Simulation summary

- Zn4P6N12S [I-43m, cubic], point defect Nd_Zn: r2SCAN with HSE06 band edges (remark: 4f levels left out) transition level above valence band (-2/-3) 5.52 eV, transition level below conduction band (-2/-3) 0.31 eV
- HfZrO4 [Pc, monoclinic], Mg_Hf–Y_Hf complex, ordered alloy phase: PBE0 (remark: the host may rearrange around Mg_Hf–Y_Hf(+1); Mg_Hf–Y_Hf can rearrange into a lower defect) transition level above valence band (+1/0) 1.03 eV
- ScAlTeO6 [P-31c, trigonal], point defect N_O: DD-RSH-CAM transition level above valence band (+3/+2) 1.84 eV, transition level below conduction band (+3/+2) 5.31 eV, transition level above valence band (0/-1) 4.22 eV, transition level below conduction band (0/-1) 2.94 eV
- rutile SnO2 [P42/mnm], F on O's site next to a vacancy of Sn: PBE0 (remark: the host may rearrange around F_O–v_Sn(+1); the host may rearrange around F_O–v_Sn(0); F_O–v_Sn can rearrange into a lower defect) transition level above valence band (+1/0) 1.92 eV
- Be2Si2As3P [C2, monoclinic], point defect O_P, at the chemical potential limit most favorable to the defect: r2SCAN with HSE06 band edges formation energy with Fermi level in mid gap 3.36 eV
- CaGa2Se4 [I422, tetragonal], point defect Gd_Ca: DFT-HSE06 (remark: 4f levels left out) transition level above valence band (+1/0) 2.60 eV, transition level below conduction band (+1/0) 0.02 eV
- Ca4Rh [Cmce], neutral Rh vacancy, Rh-rich: r2SCAN+rVV10 unrelaxed formation energy 0.88 eV, change of net moment 0.0 μB
- AuSn3Se2 [I4/mmm, tetragonal], (001) facet, top layer Se, then Sn: r2SCAN+rVV10 tensile surface stress averaged over directions -0.2 N/m
- Tb3CuSiSe7 [P63], P on Si's site: DFT-HSE06 (remark: further charges may be stable; 4f levels left out) transition level above valence band (+1/-1) 1.74 eV, transition level below conduction band (+1/-1) 0.62 eV
- Tl2Te3 [C2/c, monoclinic], (100) facet, top layer half a plane of Te, then Tl, from the bulk band edges: r2SCAN+rVV10 ionization potential 4.7 eV
- SbO(AsO4) [P212121, orthorhombic], (001) facet, top layer 2 O, then Sb, from the bulk band edges: DFT-HSE06 ionization potential 10.8 eV
- Ti [P63/mmc, hexagonal], Mg–vacancy pair moving on the Ti sublattice, hcp: DFT-r2SCAN migration barrier (within the (0 0 1) plane) 0.68 eV, top of the highest hop in which the guest moves 0.64 eV, upper bound on the migration barrier (in all three dimensions) 0.73 eV, activation energy of diffusion 2.91 eV, vacancy formation energy 2.34 eV, solute-vacancy binding energy (positive if they attract) 0.11 eV
- Nb4V2Si5 [Ibam], (010) surface, ending in NbSi over Nb: DFT-r2SCAN work function 3.8 eV
- GdSc0.125Al0.875O3 [Pnma, orthorhombic], random-alloy phase: DFT-r2SCAN mean sizes of spin moments in atomic spheres (Gd) 6.86 μB
- Sr6ScRu2O12 [C2/m], (001) surface, ending in O over 2 O: DFT-r2SCAN work function 2.5 eV
- Ag2In2Te3S [C2, monoclinic], point defect In_Ag: DFT-HSE06 (remark: further charges may be stable) transition level above valence band (+2/0) 0.91 eV, transition level below conduction band (+2/0) 0.15 eV